Simulation summary

A neutral tellurium vacancy defect in Cu3SiTe4 (I-42m, No. 121) (supercell size: 32 atoms, reference: pure elements) was studied in mBEEF (remark: doubtful: it includes the strain energy of another functional's geometry), where its formation energy equals 1.98 eV.